DFT results

Crystal	Case	Method	Remark	Transition level above valence band (+1/-1) [eV]	Transition level below conduction band (+1/-1) [eV]
non-crystalline Si42.86N57.14	Au at an interstitial site (Au_i), site-averaged	HSE06	this method failed its lab check in oxides; a learned potential made the glass	2.32	1.89